DFT results

We ran r²SCAN+rVV10 on InPbKCl₆ (P-31c) and found that its hole mass (in the ab plane) is 14 m_e and its hole mass (along c) is 18 m_e.
We ran r2SCAN on BiLiS₂ (R-3m) and found that its hole mass (in the ab plane) is 1.5 m_e and its hole mass (along c) is 0.64 m_e.